DFT results

Crystal, System, Method, Remark, Thermochemical threshold at 0 K [eV]
the gas-phase ion-pair formation e⁻ + NH2OH → HONH⁺ + H⁻ + e⁻, parent molecule: hydroxylamine, CCSD(T)//ωB97X-D3(BJ), not checked against measurements, 12.33